Computed values

According to DFT-PBEsol, CuPtAl2 (Cmmm) (remark: doubtful: it relaxed to a cell whose proportions differ from the given one's by over 8%) has a transverse sound velocity vt of the polycrystalline aggregate of 2.273 km s⁻¹ and a ΘD (elastic) of 318.9 K.

At the optPBE-vdW level, the ruthenium germanide Ru₅Ge (P3̄m1, #164) shows a formation energy of 0.24 eV atom⁻¹.

According to r2SCAN-L, Cu2GeTe3 (Imm2) (+1% biaxial strain in the (010) plane) has a theoretical VBM–CBM gap of 0.00 eV.

At the PET-OMat-S (machine-learned potential) level, intermetallic TiPtAu₂ (P4/mmm, #123) (remark: without LO-TO splitting) shows an ω_max(Γ) of 201 cm-1.

According to BLYP, the barium gold zinc arsenide Ba₃Au₂Zn₂As₄ (P3̄m1, #164) has an elastic stiffness c44 of 23.70 GPa, a Voigt-Reuss-Hill Poisson ratio ν_VRH of 0.271, a polycrystalline longitudinal sound velocity of 3.502 km s⁻¹, a transverse sound velocity vt of the polycrystalline aggregate of 1.964 km s⁻¹ and a ΘD (elastic) of 213.1 K.

According to DFT (r2SCAN), the rubidium niobium oxide Rb₃NbO₄ (Imm2, #44) (remark: doubtful) has a harmonic mean of the directional hole effective masses of 4.016 m0.

At the PET-OMat-S (machine-learned potential) level, intermetallic CaCu₃ (R3̄m, #166) shows a formation energy of -0.09 eV atom⁻¹.

According to hybrid DFT (HSE06), the yttrium zirconium fluoride YZrF₆ (Fm3̄m, #225) ([110] axis strained uniaxially by +1.5%) (remark: without LO-TO splitting) has an ω_max(Γ) of 569 cm-1.

At the DFT-PBEsol level, Ba₃Zn₃SbAs₂H₃ (R3, #146) shows a theoretical smallest direct gap of 1.163 eV.

At the hybrid DFT (HSE06) level, InGeS (P4/nmm, #129) shows a theoretical VBM–CBM gap of 0.00 eV.

In experiments on unstrained MnB2 (P6/mmm), the band gap is 0 eV (a metal, no gap). According to optB88-vdW, AlB2-type manganese diboride (sheared by +2.25% between the [0001] and [112̄0] axes) has a theoretical VBM–CBM gap of 0.00 eV.

According to r2SCAN+rVV10, Ca₃Tl₃SeS₂Cl₃ (Cm, #8) (remark: doubtful) has an electron band mass of 1.14 m0.